conversion of surface-bound cyclo[CCCH₂CH₂CCHCH₂CH₂] to cyclo[CCCH₂CH₂CCCH₂CH₂] by O adatoms, with OH* as co-product, on Ir(211) by harmonic transition-state theory on rev-vdW-DF2 (remark: this method missed its lab check on barriers; a much lower path may exist) -> 200 °C forward rate constant per site at unit coverages, log10(k/s⁻¹) -8.4, 300 °C forward rate constant per site at unit coverages, log10(k/s⁻¹) -4.6, 400 °C forward rate constant per site at unit coverages, log10(k/s⁻¹) -2.0, base-10 logarithm of the per-site reverse rate constant in s⁻¹ at 300 °C and unit coverages -2.1
amorphous InGaZnO₄ cooled from the melt at 270 K/ps, O atom (bonded to 3 In and 1 Ga; 2.80 Å from the defect) at an O vacancy (charge +2; the missing O was bonded to 1 In, 1 Ga and 1 Zn; nearest metals Zn at 2.1 Å, In at 2.5 Å, Ga at 3.0 Å, Ga at 3.1 Å and Ga at 3.5 Å) by r²SCAN (remark: such values missed their lab check; a learned potential made the glass; the sign means little, as η is near 1) -> ¹⁷O quadrupolar coupling constant C_Q -1.69 MHz, EFG asymmetry parameter η 0.97